First-principles data

DFT (PBEsol) run on (101) tetragonal Ag4 Cu3 surface (I4/mmm), 8.4 Å film finished: near-Fermi-level density of states (DOS, window half-width ≈ 0.2 eV) = 0.313 states/eV per atom
r2SCAN+D3(BJ) run on monoclinic Ag1 C8 Cu1 N6 (Cm) (remark: doubtful: it relaxed to a cell whose proportions differ from the given one's by over 8%) finished: enthalpy of formation = 0.40 eV/atom